First-principles data

According to DFT-r2SCAN, Sc₂Cd₂O₅ (C2/m) has a theoretical bandgap of 2.8 eV.
At the DFT-r2SCAN level, La₃Si₃Sb (Cmcm) shows an enthalpy of formation of -0.9 eV atom⁻¹.
At the r2SCAN+rVV10 level, the (130) facet of SbC₂N₂F₅ (Cmcm) shows a surface energy of 0.2 J/m².
According to DFT-r2SCAN, Cu12Fe17RuO40 (P-1) has a bulk modulus K of 170 GPa.